Relaxed structures from a DFT study of V on Si's site at the Si core of the basal 90° Shockley partial in SiC (P63mc)

They can include metastable forms and reference structures, such as a clean host or a free molecule. Learned potentials proposed many of the starting structures, and made any amorphous part.

The defect in the dipole's cell (C448Si447V, net moment 1 μB), relaxed in r2SCAN:
896
Lattice="19.5304 -20.1947 -1.4829 17.7455 20.1947 1.5496 0 0 12.3107" pbc="T T T"
C 7.012 -2.979 -0.083
Si 5.334 -2.254 -0.102
C 19.104 -17.969 -0.027
Si 20.901 -17.345 -0.03
C 20.984 -15.451 -0.007
C 15.69 -15.424 -0.005
Si 17.463 -14.801 -0.002
Si 22.776 -14.827 -0.002
C 17.5 -12.908 0.017
C 22.815 -12.921 0.023
Si 15.736 -12.277 0.018
Si 21.042 -12.286 0.022
Si 26.389 -12.314 0.046
C 10.429 -10.417 0.026
C 15.736 -10.397 0.035
C 21.053 -10.39 0.04
Si 13.963 -9.78 0.036
Si 19.272 -9.76 0.042
Si 24.62 -9.747 0.048
C 8.648 -7.952 0.006
Si 10.421 -7.358 0.039
C 31.814 -5.319 0.03
Si 6.935 -4.853 -0.032
Si 28.188 -4.58 0.04
C 33.736 -2.811 0.001
C 28.187 -2.592 0.017
Si 31.968 -2.149 -0.008
C 26.4 -10.396 0.051
C 13.941 -7.901 0.053
C 19.251 -7.863 0.06
C 24.617 -7.828 0.062
C 29.973 -7.824 0.052
Si 15.696 -7.259 0.061
Si 21.023 -7.23 0.064
Si 26.401 -7.176 0.063
C 10.413 -5.508 0.063
C 15.645 -5.375 0.084
C 20.97 -5.338 0.083
C 26.389 -5.252 0.074
Si 12.139 -4.819 0.085
Si 17.392 -4.728 0.088
Si 22.739 -4.691 0.087
C 12.084 -2.934 0.132
C 17.278 -2.835 0.109
C 22.624 -2.798 0.112
Si 15.482 -2.219 0.122
Si 20.795 -2.187 0.109
Si 26.256 -2.073 0.112
C 15.256 -0.334 0.149
C 20.581 -0.304 0.127
Si 18.772 0.323 0.122
Si 10.321 -2.408 0.157
C 25.962 -0.192 0.234
Si 13.428 0.279 0.197
Si 24.096 0.39 0.16
C 9.898 -0.574 0.453
C 8.31 -0.559 1.101
C 4.438 -2.875 1.449
Si 7.891 -2.392 1.442
C 2.932 -0.318 1.416
Si 4.76 0.293 1.367
C 4.939 2.184 1.432
Si 6.778 2.768 1.439
Si 18.246 -17.332 1.515
C 23.657 -15.471 1.533
C 18.329 -15.44 1.533
Si 14.834 -14.776 1.537
Si 20.111 -14.812 1.536
Si 7.767 -7.351 1.539
C 7.78 -5.495 1.522
C 31.012 -2.77 1.543
Si 2.714 -2.213 1.454
Si 34.671 -2.185 1.535
Si 29.227 -2.064 1.548
C 34.883 -0.291 1.505
C 29.683 -0.245 1.464
Si 36.685 0.333 1.51
Si 31.43 0.386 1.471
C 31.588 2.274 1.52
Si 33.36 2.882 1.526
Si 28.168 3.014 1.535
C 6.821 4.677 1.495
Si 29.948 5.449 1.549
Si 10.43 10.439 1.544
C 15.8 12.31 1.532
C 21.1 12.284 1.535
Si 17.585 12.932 1.529
Si 22.872 12.887 1.536
Si 12.243 12.974 1.529
C 17.645 14.825 1.508
C 22.909 14.764 1.512
Si 14.1 15.486 1.507
Si 19.436 15.452 1.503
C 19.555 17.35 1.472
Si 17.811 17.996 1.475
C 14.858 -12.893 1.555
C 20.152 -12.912 1.557
C 25.489 -12.945 1.577
Si 13.092 -12.272 1.556
Si 18.383 -12.283 1.559
Si 23.713 -12.294 1.568
C 13.088 -10.406 1.571
C 18.389 -10.394 1.577
C 23.726 -10.388 1.583
Si 11.313 -9.807 1.568
Si 16.613 -9.765 1.578
Si 21.943 -9.754 1.583
Si 27.292 -9.747 1.593
C 11.302 -7.946 1.578
C 16.589 -7.875 1.597
C 21.93 -7.849 1.6
C 27.297 -7.818 1.599
Si 13.054 -7.299 1.594
Si 18.352 -7.243 1.602
Si 23.709 -7.208 1.603
Si 29.081 -7.172 1.59
C 13.019 -5.425 1.619
C 18.296 -5.355 1.622
C 23.669 -5.307 1.62
C 29.097 -5.236 1.581
Si 9.543 -4.918 1.603
Si 14.752 -4.753 1.628
Si 20.054 -4.714 1.625
Si 30.932 -4.665 1.569
Si 25.45 -4.641 1.621
C 19.935 -2.821 1.645
C 25.365 -2.736 1.646
Si 18.126 -2.202 1.649
Si 23.498 -2.155 1.649
C 10.51 2.085 1.649
C 15.939 2.202 1.646
C 21.255 2.23 1.635
C 26.429 2.397 1.635
Si 12.304 2.769 1.646
Si 17.702 2.838 1.634
Si 22.992 2.878 1.634
C 12.237 4.672 1.603
C 17.615 4.726 1.607
C 22.923 4.761 1.604
C 28.18 4.867 1.553
Si 8.627 5.288 1.561
Si 14.021 5.332 1.601
Si 19.379 5.366 1.602
Si 24.667 5.43 1.591
C 8.636 7.22 1.555
C 13.992 7.24 1.578
C 19.339 7.258 1.581
C 24.644 7.3 1.576
C 29.954 7.319 1.565
Si 12.204 7.865 1.569
Si 17.559 7.88 1.577
Si 22.87 7.894 1.577
Si 28.18 7.919 1.566
C 12.207 9.779 1.551
C 17.551 9.771 1.557
C 22.857 9.766 1.562
Si 15.777 10.408 1.551
Si 21.089 10.397 1.556
Si 26.398 10.379 1.566
C 9.558 -3.087 1.667
C 14.652 -2.86 1.658
Si 12.868 -2.26 1.68
C 17.922 -0.317 1.661
C 23.258 -0.275 1.683
Si 16.107 0.309 1.678
Si 21.436 0.34 1.66
C 12.578 -0.378 1.762
Si 10.705 0.186 1.892
Si 26.665 0.563 1.862
Si 7.493 0.207 2.748
C 5.62 -0.36 2.878
Si 28.867 0.553 2.875
Si 20.902 -17.345 3.048
Si 6.935 -4.853 3.046
C 7.012 -2.979 2.994
Si 5.334 -2.254 2.976
C 32.259 -0.264 3.017
Si 2.074 0.321 2.965
Si 34.047 0.349 3.045
C 7.686 2.105 2.969
C 2.241 2.213 2.987
Si 4.056 2.826 2.979
Si 5.93 5.333 3.035
C 14.977 14.841 3.049
C 20.29 14.808 3.047
Si 22.071 15.422 3.042
Si 16.78 15.466 3.044
C 16.897 17.363 3.02
C 19.105 -17.969 3.052
C 20.984 -15.451 3.071
C 15.69 -15.424 3.072
Si 17.463 -14.801 3.075
Si 22.777 -14.827 3.076
C 17.5 -12.907 3.095
C 22.815 -12.921 3.101
Si 15.737 -12.276 3.097
Si 21.042 -12.286 3.1
Si 26.389 -12.314 3.123
C 10.429 -10.415 3.104
C 15.736 -10.396 3.113
C 21.053 -10.39 3.118
C 26.399 -10.396 3.129
Si 13.963 -9.78 3.114
Si 19.272 -9.76 3.119
Si 24.619 -9.747 3.126
C 8.648 -7.951 3.084
C 13.941 -7.901 3.131
C 19.251 -7.863 3.137
C 24.616 -7.83 3.139
C 29.974 -7.825 3.13
Si 10.421 -7.357 3.117
Si 15.696 -7.259 3.139
Si 21.023 -7.23 3.141
Si 26.399 -7.177 3.14
C 10.413 -5.508 3.14
C 31.816 -5.319 3.111
Si 28.181 -4.578 3.12
C 33.742 -2.813 3.081
C 28.171 -2.61 3.095
Si 31.976 -2.149 3.071
C 34.209 2.24 3.062
C 29.012 2.401 3.063
Si 9.545 2.693 3.139
Si 30.771 2.947 3.063
C 9.528 4.627 3.118
C 14.936 4.71 3.146
C 20.276 4.738 3.144
C 25.545 4.836 3.134
C 30.814 4.819 3.084
Si 11.321 5.297 3.132
Si 16.71 5.354 3.141
Si 22.031 5.382 3.139
Si 27.301 5.468 3.097
C 11.311 7.221 3.11
C 16.671 7.252 3.118
C 21.996 7.268 3.119
C 27.295 7.328 3.105
Si 9.531 7.866 3.095
Si 14.885 7.873 3.113
Si 20.22 7.884 3.116
Si 25.52 7.913 3.113
C 9.537 9.789 3.083
C 14.882 9.773 3.093
C 20.208 9.768 3.098
C 25.511 9.773 3.106
Si 13.105 10.417 3.087
Si 18.438 10.404 3.092
Si 23.738 10.386 3.098
C 13.127 12.329 3.071
C 18.458 12.3 3.071
C 23.74 12.259 3.08
Si 14.921 12.945 3.068
Si 20.235 12.919 3.069
C 15.645 -5.375 3.162
C 20.97 -5.338 3.159
C 26.384 -5.255 3.151
Si 12.139 -4.819 3.163
Si 17.392 -4.728 3.165
Si 22.739 -4.691 3.163
C 12.084 -2.934 3.209
C 17.277 -2.835 3.186
C 22.626 -2.796 3.184
Si 10.321 -2.408 3.235
Si 15.482 -2.219 3.199
Si 20.797 -2.187 3.183
Si 26.234 -2.077 3.197
C 15.255 -0.334 3.225
C 20.587 -0.303 3.195
Si 18.775 0.323 3.194
Si 24.065 0.372 3.248
C 13.246 2.171 3.197
C 18.607 2.215 3.175
C 23.869 2.261 3.179
Si 15.019 2.818 3.18
Si 20.358 2.851 3.169
Si 25.57 2.976 3.169
C 25.867 -0.22 3.343
Si 13.428 0.278 3.274
C 9.898 -0.574 3.531
C 8.31 -0.559 4.179
C 29.63 -0.19 4.446
Si 4.759 0.293 4.446
C 4.438 -2.875 4.527
Si 7.891 -2.392 4.52
Si 2.714 -2.213 4.532
C 2.931 -0.318 4.495
Si 31.419 0.387 4.537
C 4.938 2.184 4.51
Si 6.778 2.768 4.517
C 18.008 19.892 4.531
Si 18.245 -17.333 4.593
C 23.657 -15.471 4.611
C 18.329 -15.441 4.611
Si 14.833 -14.777 4.614
Si 20.11 -14.812 4.614
C 14.857 -12.894 4.632
C 20.151 -12.913 4.635
Si 13.091 -12.272 4.634
Si 18.383 -12.283 4.637
Si 23.713 -12.295 4.645
C 13.088 -10.406 4.649
Si 11.313 -9.808 4.646
Si 7.767 -7.351 4.617
C 7.78 -5.495 4.6
Si 30.926 -4.659 4.646
C 31.001 -2.758 4.619
Si 34.673 -2.185 4.614
Si 29.211 -2.047 4.598
C 34.886 -0.291 4.588
Si 36.687 0.334 4.59
C 31.589 2.276 4.594
Si 33.362 2.883 4.603
Si 28.167 3.026 4.615
C 6.82 4.677 4.572
C 28.178 4.873 4.627
Si 8.627 5.287 4.639
Si 29.948 5.452 4.626
C 8.637 7.22 4.633
C 29.954 7.321 4.643
Si 12.205 7.865 4.647
Si 28.18 7.922 4.645
C 12.207 9.778 4.629
C 17.551 9.771 4.634
C 22.856 9.767 4.64
Si 10.43 10.438 4.622
Si 15.777 10.408 4.629
Si 21.089 10.398 4.633
Si 26.398 10.38 4.644
C 15.8 12.31 4.61
C 21.1 12.284 4.613
Si 17.585 12.932 4.607
Si 22.872 12.887 4.613
Si 12.244 12.974 4.609
C 17.645 14.825 4.586
C 22.909 14.764 4.59
Si 14.102 15.485 4.586
Si 19.436 15.452 4.581
C 19.555 17.349 4.55
Si 17.812 17.996 4.554
C 25.489 -12.945 4.655
C 18.389 -10.394 4.655
C 23.725 -10.389 4.661
Si 16.613 -9.765 4.656
Si 21.942 -9.754 4.661
Si 27.292 -9.747 4.671
C 11.302 -7.946 4.656
C 16.588 -7.875 4.675
C 21.928 -7.85 4.677
C 27.296 -7.818 4.676
Si 13.054 -7.299 4.672
Si 18.352 -7.243 4.679
Si 23.707 -7.209 4.681
Si 29.081 -7.171 4.668
C 13.02 -5.425 4.697
C 18.295 -5.355 4.699
C 23.665 -5.31 4.697
C 29.094 -5.237 4.658
Si 9.543 -4.918 4.681
Si 14.753 -4.753 4.705
Si 20.054 -4.713 4.702
Si 25.445 -4.646 4.699
C 9.558 -3.087 4.745
C 14.652 -2.859 4.736
C 19.935 -2.82 4.72
C 25.351 -2.747 4.727
Si 18.126 -2.201 4.725
Si 23.487 -2.156 4.729
C 17.922 -0.316 4.735
Si 21.42 0.34 4.74
C 10.51 2.085 4.726
C 15.938 2.202 4.723
C 21.247 2.23 4.713
C 26.429 2.392 4.708
Si 12.304 2.769 4.724
Si 17.701 2.837 4.711
Si 22.985 2.878 4.711
C 12.237 4.672 4.681
C 17.615 4.726 4.684
C 22.92 4.762 4.681
Si 14.021 5.332 4.679
Si 19.379 5.366 4.679
Si 24.662 5.434 4.67
C 13.992 7.24 4.655
C 19.339 7.258 4.658
C 24.642 7.303 4.655
Si 17.559 7.88 4.654
Si 22.869 7.896 4.655
Si 12.868 -2.261 4.758
C 12.578 -0.377 4.84
C 23.221 -0.278 4.767
Si 16.107 0.309 4.753
Si 26.627 0.547 4.941
Si 10.706 0.186 4.97
Si 7.493 0.207 5.826
Si 28.825 0.556 5.924
C 5.621 -0.36 5.955
Si 2.073 0.321 6.044
C 7.686 2.105 6.046
C 19.102 -17.97 6.13
Si 20.9 -17.345 6.126
C 20.984 -15.451 6.149
C 15.688 -15.425 6.149
Si 6.935 -4.853 6.124
C 7.012 -2.979 6.072
Si 5.334 -2.254 6.054
Si 31.968 -2.148 6.147
C 32.238 -0.262 6.09
Si 34.035 0.35 6.12
C 2.241 2.213 6.065
C 34.206 2.24 6.14
C 29.006 2.401 6.133
Si 4.056 2.826 6.057
Si 30.766 2.945 6.138
Si 5.93 5.333 6.113
C 18.458 12.3 6.149
Si 14.921 12.945 6.146
Si 20.234 12.919 6.147
C 14.977 14.841 6.128
C 20.29 14.808 6.125
Si 22.071 15.422 6.12
Si 16.78 15.466 6.122
C 16.898 17.363 6.099
Si 17.462 -14.802 6.153
Si 22.776 -14.827 6.154
C 17.499 -12.908 6.172
C 22.815 -12.921 6.179
Si 15.736 -12.277 6.174
Si 21.041 -12.286 6.178
Si 26.389 -12.314 6.201
C 10.429 -10.417 6.182
C 15.736 -10.397 6.191
C 21.052 -10.391 6.196
C 26.399 -10.396 6.206
Si 13.963 -9.78 6.192
Si 19.272 -9.76 6.197
Si 24.619 -9.748 6.203
C 8.648 -7.952 6.162
C 13.942 -7.901 6.208
C 19.25 -7.863 6.215
C 24.615 -7.83 6.217
C 29.973 -7.825 6.208
Si 10.421 -7.357 6.194
Si 15.696 -7.259 6.216
Si 21.022 -7.231 6.219
Si 26.399 -7.178 6.218
C 10.413 -5.508 6.218
C 15.645 -5.375 6.24
C 20.967 -5.339 6.237
C 26.383 -5.258 6.229
C 31.813 -5.316 6.188
Si 12.139 -4.819 6.24
Si 17.393 -4.727 6.243
Si 22.736 -4.693 6.241
Si 28.178 -4.575 6.193
C 33.736 -2.811 6.157
C 28.165 -2.602 6.163
Si 9.545 2.692 6.217
Si 20.353 2.853 6.247
Si 25.564 2.974 6.24
C 9.528 4.627 6.196
C 14.936 4.71 6.224
C 20.274 4.739 6.222
C 25.543 4.835 6.209
C 30.812 4.817 6.16
Si 11.321 5.297 6.21
Si 16.71 5.353 6.219
Si 22.029 5.384 6.216
Si 27.299 5.468 6.175
C 11.311 7.221 6.188
C 16.672 7.252 6.196
C 21.995 7.269 6.197
C 27.294 7.328 6.182
Si 9.531 7.866 6.172
Si 14.885 7.873 6.191
Si 20.219 7.884 6.194
Si 25.519 7.914 6.19
C 9.537 9.789 6.161
C 14.883 9.772 6.171
C 20.207 9.768 6.175
C 25.511 9.774 6.184
Si 13.106 10.416 6.166
Si 18.438 10.404 6.17
Si 23.738 10.387 6.176
C 13.127 12.328 6.15
C 23.739 12.26 6.157
C 12.085 -2.934 6.287
C 17.279 -2.834 6.264
C 22.617 -2.8 6.262
Si 10.321 -2.408 6.312
Si 15.483 -2.219 6.277
Si 20.791 -2.186 6.261
Si 26.218 -2.077 6.271
C 15.257 -0.333 6.303
C 20.569 -0.303 6.273
Si 18.767 0.323 6.272
Si 24.032 0.37 6.323
C 13.246 2.171 6.275
C 18.603 2.216 6.253
C 23.861 2.261 6.254
Si 15.02 2.818 6.258
C 25.818 -0.225 6.413
Si 13.429 0.279 6.351
C 9.898 -0.574 6.609
C 8.31 -0.559 7.256
C 29.603 -0.19 7.49
Si 4.76 0.293 7.523
C 4.438 -2.875 7.605
Si 7.891 -2.392 7.598
Si 2.714 -2.213 7.61
C 2.932 -0.318 7.572
Si 31.396 0.387 7.61
C 4.939 2.184 7.588
Si 6.778 2.768 7.595
C 19.555 17.35 7.629
Si 17.812 17.996 7.632
C 18.007 19.892 7.611
Si 18.242 -17.333 7.671
C 23.657 -15.471 7.689
C 18.327 -15.441 7.689
Si 14.83 -14.779 7.692
Si 20.109 -14.812 7.691
C 14.856 -12.896 7.71
C 20.151 -12.913 7.713
C 25.488 -12.945 7.733
Si 13.09 -12.275 7.713
Si 18.383 -12.283 7.714
Si 23.712 -12.295 7.723
C 13.088 -10.408 7.727
C 18.389 -10.394 7.732
C 23.725 -10.389 7.738
Si 11.313 -9.808 7.724
Si 16.613 -9.765 7.734
Si 21.942 -9.755 7.738
Si 27.291 -9.747 7.749
C 11.302 -7.946 7.734
Si 7.768 -7.351 7.694
Si 13.054 -7.299 7.749
Si 29.079 -7.171 7.745
C 7.78 -5.495 7.677
C 29.091 -5.236 7.733
Si 30.923 -4.657 7.723
C 30.994 -2.756 7.696
Si 34.668 -2.184 7.691
Si 29.202 -2.045 7.664
C 34.873 -0.29 7.666
Si 36.68 0.334 7.668
C 31.583 2.275 7.67
Si 33.357 2.881 7.68
Si 28.161 3.021 7.689
C 6.821 4.677 7.65
C 28.176 4.868 7.703
Si 8.627 5.287 7.716
Si 24.661 5.435 7.746
Si 29.946 5.449 7.703
C 8.636 7.22 7.71
C 13.992 7.24 7.733
C 19.339 7.258 7.736
C 24.642 7.304 7.732
C 29.954 7.319 7.72
Si 12.204 7.864 7.725
Si 17.559 7.88 7.732
Si 22.868 7.896 7.732
Si 28.179 7.919 7.724
C 12.207 9.778 7.707
C 17.551 9.771 7.712
C 22.856 9.767 7.717
Si 10.43 10.438 7.699
Si 15.777 10.408 7.707
Si 21.089 10.397 7.711
Si 26.398 10.379 7.722
C 15.8 12.31 7.688
C 21.1 12.284 7.69
Si 17.585 12.932 7.685
Si 22.872 12.887 7.691
Si 12.242 12.975 7.686
C 17.645 14.825 7.665
C 22.909 14.764 7.668
Si 14.1 15.486 7.663
Si 19.436 15.452 7.659
C 16.589 -7.875 7.752
C 21.927 -7.851 7.755
C 27.296 -7.818 7.754
Si 18.352 -7.243 7.757
Si 23.705 -7.21 7.758
C 13.02 -5.425 7.775
C 18.296 -5.354 7.777
C 23.663 -5.312 7.775
Si 9.543 -4.918 7.758
Si 14.753 -4.752 7.783
Si 20.054 -4.713 7.781
Si 25.441 -4.649 7.775
C 9.558 -3.088 7.822
C 14.653 -2.859 7.814
C 19.936 -2.819 7.801
C 25.341 -2.753 7.801
Si 12.869 -2.26 7.836
Si 18.127 -2.201 7.804
Si 23.478 -2.156 7.805
C 17.922 -0.315 7.817
C 23.187 -0.281 7.84
Si 16.108 0.309 7.833
Si 21.403 0.339 7.816
C 10.511 2.085 7.804
C 15.938 2.202 7.802
C 21.242 2.231 7.789
C 26.421 2.391 7.776
Si 12.305 2.769 7.802
Si 17.701 2.837 7.79
Si 22.978 2.88 7.785
C 12.237 4.672 7.759
C 17.615 4.726 7.763
C 22.918 4.763 7.758
Si 14.021 5.332 7.757
Si 19.379 5.366 7.758
C 12.579 -0.377 7.918
Si 10.706 0.186 8.048
Si 26.592 0.539 7.984
Si 7.493 0.207 8.904
C 5.621 -0.36 9.033
Si 28.786 0.543 8.99
C 7.012 -2.979 9.15
Si 5.334 -2.254 9.131
Si 2.073 0.321 9.12
C 7.686 2.105 9.124
C 2.241 2.213 9.142
Si 4.056 2.826 9.135
C 19.102 -17.97 9.206
Si 20.901 -17.345 9.203
C 20.984 -15.451 9.226
C 15.688 -15.424 9.228
Si 17.461 -14.802 9.231
Si 22.776 -14.827 9.231
C 17.499 -12.908 9.25
C 8.648 -7.953 9.239
Si 6.935 -4.853 9.201
C 33.731 -2.808 9.234
C 28.154 -2.605 9.231
Si 31.96 -2.146 9.226
C 32.213 -0.257 9.175
Si 34.024 0.352 9.201
C 34.201 2.24 9.218
C 29 2.387 9.204
Si 30.757 2.939 9.213
C 30.809 4.812 9.237
Si 5.93 5.333 9.19
Si 9.531 7.866 9.25
C 9.537 9.789 9.238
C 14.882 9.773 9.249
Si 13.105 10.417 9.243
Si 18.438 10.404 9.248
C 13.127 12.329 9.227
C 18.458 12.3 9.227
C 23.74 12.259 9.235
Si 14.92 12.945 9.224
Si 20.235 12.919 9.225
C 14.976 14.842 9.205
C 20.29 14.808 9.202
Si 22.071 15.422 9.198
Si 16.779 15.466 9.2
C 16.894 17.364 9.176
C 22.815 -12.921 9.257
Si 15.735 -12.278 9.252
Si 21.042 -12.286 9.255
Si 26.389 -12.314 9.279
C 10.429 -10.418 9.259
C 15.736 -10.398 9.269
C 21.052 -10.391 9.274
C 26.399 -10.396 9.284
Si 13.963 -9.781 9.269
Si 19.272 -9.76 9.275
Si 24.619 -9.748 9.281
C 13.942 -7.901 9.286
C 19.251 -7.863 9.293
C 24.615 -7.83 9.294
C 29.973 -7.824 9.285
Si 10.421 -7.358 9.272
Si 15.696 -7.259 9.294
Si 21.022 -7.23 9.297
Si 26.398 -7.178 9.296
C 10.413 -5.508 9.296
C 15.645 -5.375 9.317
C 20.969 -5.338 9.316
C 26.38 -5.257 9.307
C 31.812 -5.316 9.264
Si 12.139 -4.819 9.318
Si 17.393 -4.727 9.321
Si 22.738 -4.691 9.321
Si 28.174 -4.578 9.266
C 17.278 -2.834 9.342
C 22.623 -2.796 9.347
Si 20.794 -2.185 9.343
Si 26.207 -2.078 9.336
C 18.604 2.216 9.333
C 23.855 2.262 9.325
Si 9.545 2.692 9.295
Si 15.02 2.818 9.336
Si 20.356 2.852 9.327
Si 25.557 2.979 9.307
C 9.528 4.627 9.274
C 14.936 4.71 9.302
C 20.275 4.738 9.301
C 25.541 4.837 9.284
Si 11.321 5.297 9.288
Si 16.71 5.353 9.297
Si 22.03 5.383 9.295
Si 27.302 5.457 9.256
C 11.311 7.22 9.265
C 16.671 7.252 9.274
C 21.996 7.268 9.275
C 27.296 7.321 9.262
Si 14.885 7.873 9.269
Si 20.22 7.884 9.272
Si 25.521 7.91 9.269
C 20.208 9.768 9.253
C 25.512 9.772 9.262
Si 23.739 10.385 9.254
C 12.085 -2.934 9.365
Si 10.321 -2.408 9.39
Si 15.482 -2.219 9.355
C 15.257 -0.334 9.382
C 20.578 -0.302 9.362
C 25.761 -0.238 9.439
Si 13.428 0.279 9.429
Si 18.77 0.324 9.356
Si 24.006 0.37 9.382
C 13.246 2.171 9.353
C 9.898 -0.574 9.686
C 8.31 -0.559 10.334
C 29.595 -0.224 10.51
C 2.932 -0.318 10.649
Si 4.76 0.293 10.601
Si 18.244 -17.333 10.748
C 4.438 -2.875 10.682
Si 7.891 -2.392 10.675
Si 2.714 -2.213 10.687
Si 29.197 -2.071 10.727
C 34.878 -0.291 10.738
Si 36.682 0.334 10.743
Si 31.395 0.407 10.714
C 4.939 2.184 10.665
Si 6.778 2.768 10.672
C 6.821 4.677 10.728
C 17.645 14.825 10.742
C 22.909 14.763 10.746
Si 14.098 15.488 10.74
Si 19.436 15.452 10.736
C 19.555 17.35 10.706
Si 17.811 17.996 10.709
C 18.007 19.892 10.686
C 23.657 -15.471 10.766
C 18.328 -15.441 10.766
Si 14.83 -14.781 10.771
Si 20.11 -14.812 10.769
C 14.856 -12.896 10.788
C 20.151 -12.913 10.79
C 25.489 -12.945 10.81
Si 13.091 -12.275 10.789
Si 18.383 -12.283 10.792
Si 23.713 -12.295 10.801
C 13.088 -10.408 10.804
C 18.389 -10.394 10.81
C 23.726 -10.388 10.816
Si 11.313 -9.808 10.801
Si 16.613 -9.765 10.811
Si 21.943 -9.754 10.816
Si 27.292 -9.747 10.826
C 11.302 -7.946 10.811
C 16.589 -7.875 10.83
C 21.929 -7.849 10.833
C 27.296 -7.818 10.831
Si 7.768 -7.351 10.772
Si 13.054 -7.299 10.826
Si 18.352 -7.243 10.835
Si 23.708 -7.208 10.836
Si 29.08 -7.171 10.822
C 7.78 -5.495 10.755
C 29.092 -5.234 10.809
Si 9.543 -4.918 10.836
Si 30.925 -4.661 10.8
C 30.995 -2.758 10.774
Si 34.668 -2.184 10.767
C 31.579 2.282 10.751
C 26.413 2.391 10.837
Si 33.356 2.884 10.759
Si 28.161 2.979 10.775
C 12.237 4.672 10.836
C 17.615 4.726 10.841
C 22.922 4.762 10.838
C 28.18 4.846 10.785
Si 8.627 5.287 10.794
Si 14.021 5.332 10.835
Si 19.379 5.366 10.836
Si 24.666 5.431 10.826
Si 29.945 5.44 10.783
C 8.636 7.22 10.788
C 13.992 7.24 10.811
C 19.339 7.258 10.814
C 24.643 7.3 10.811
C 29.953 7.313 10.798
Si 12.204 7.865 10.802
Si 17.559 7.88 10.81
Si 22.87 7.894 10.811
Si 28.18 7.918 10.801
C 12.207 9.778 10.784
C 17.551 9.771 10.79
C 22.857 9.766 10.795
Si 10.43 10.439 10.777
Si 15.777 10.408 10.784
Si 21.089 10.397 10.789
Si 26.398 10.379 10.8
C 15.8 12.31 10.765
C 21.1 12.284 10.768
Si 17.585 12.932 10.762
Si 22.872 12.887 10.769
Si 12.242 12.975 10.763
C 13.02 -5.425 10.853
C 18.296 -5.355 10.855
C 23.668 -5.308 10.854
Si 14.753 -4.753 10.861
Si 20.054 -4.713 10.859
Si 25.448 -4.642 10.857
C 9.558 -3.088 10.9
C 14.652 -2.859 10.892
C 19.935 -2.82 10.88
C 25.358 -2.739 10.89
Si 12.868 -2.261 10.913
Si 18.126 -2.201 10.883
Si 23.49 -2.153 10.889
C 17.921 -0.316 10.897
C 23.231 -0.274 10.939
Si 16.107 0.309 10.912
Si 21.423 0.34 10.907
Si 26.594 0.531 10.92
C 10.51 2.085 10.882
C 15.938 2.202 10.88
C 21.25 2.23 10.871
Si 12.304 2.769 10.879
Si 17.701 2.838 10.868
Si 22.987 2.879 10.864
C 12.578 -0.377 10.995
Si 10.706 0.186 11.125
Si 7.493 0.207 11.981
C 5.62 -0.36 12.111
V 28.768 0.365 12.12
C 32.239 -0.262 12.244
Si 2.073 0.321 12.197
C 7.686 2.105 12.202
C 2.241 2.213 12.219
Si 4.056 2.826 12.212
Si 34.037 0.349 12.274
C 34.204 2.24 12.294
C 28.997 2.366 12.306
Si 30.75 2.929 12.3
C 30.81 4.809 12.319
Si 5.93 5.333 12.268
Si 27.306 5.459 12.329
C 11.311 7.221 12.343
C 27.296 7.322 12.337
Si 9.531 7.866 12.327
Si 14.885 7.873 12.347
Si 20.22 7.884 12.35
Si 25.522 7.911 12.346
C 9.537 9.789 12.316
C 14.882 9.773 12.326
C 20.208 9.768 12.331
C 25.512 9.772 12.339
Si 13.105 10.417 12.32
Si 18.439 10.404 12.325
Si 23.739 10.385 12.332
C 13.127 12.329 12.304
C 18.458 12.3 12.304
C 23.74 12.259 12.313
Si 14.92 12.945 12.3
Si 20.235 12.919 12.302
C 14.976 14.842 12.282
C 20.29 14.808 12.28
Si 22.071 15.422 12.275
Si 16.779 15.466 12.277
C 16.895 17.364 12.253
C 13.246 2.171 12.431
C 18.607 2.215 12.41
C 23.873 2.266 12.409
Si 9.545 2.693 12.372
Si 15.02 2.818 12.414
Si 20.359 2.852 12.404
Si 25.577 2.967 12.391
C 9.528 4.627 12.351
C 14.936 4.71 12.379
C 20.276 4.738 12.379
C 25.55 4.829 12.364
Si 11.321 5.297 12.365
Si 16.71 5.354 12.374
Si 22.032 5.382 12.373
C 16.671 7.252 12.352
C 21.996 7.268 12.353
C 18.007 19.892 13.762
